DFT-r2SCAN run on Sr2Ti2SbAsOF2 (I4mm) finished: mean Bader atomic volume of strontium = 17.5 Å³, mean Bader atomic volume of titanium = 10.4 Å³, mean Bader atomic volume of antimony = 39.9 Å³, mean Bader atomic volume of arsenic = 31.8 Å³, mean Bader atomic volume of oxygen = 12.6 Å³, mean Bader atomic volume of fluorine = 14.2 Å³
DFT-r2SCAN run on ZrTa2N (P4/nmm) finished: Bader partial charge averaged over Zr sites = 1.79 e, Bader partial charge averaged over Ta sites = 0.08 e, Bader partial charge averaged over N sites = -1.94 e
DFT-r2SCAN run on LaNiRhGe2 (I-4m2) finished: mean Bader atomic volume of lanthanum = 21.1 Å³, mean Bader atomic volume of nickel = 14.2 Å³, mean Bader atomic volume of rhodium = 19.2 Å³, mean Bader atomic volume of germanium = 18.2 Å³
DFT-r2SCAN run on Hf4InAlN2 (P-6m2) (remark: metallic, and in good metals electrons carry most of the heat) finished: K/μ = 1.50, longitudinal sound velocity = 5.19 km/s, S-wave velocity V_S = 3.08 km/s, v_m = 3.42 km/s, characteristic Debye temperature Θ = 402 K, minimal lattice thermal conductivity (k_min) = 0.99 W/m-K